Simulation summary

gaseous AsH2I, name: iodoarsine; ωB97M-V//ωB97X-D3(BJ) (remark: not checked against measurements; probably a little low, as the bonds to iodine come out too short); vertical electron affinity (VEA): 0.20 eV; anion VDE: 2.32 eV
gaseous HfOI2, name: diiodooxohafnium; B2GP-PLYP-D3(BJ)//ωB97X-D3(BJ) (remark: not checked against measurements; probably a little low, as the bonds to iodine come out too short); vertical electron affinity (VEA): 2.08 eV; anion VDE: 2.26 eV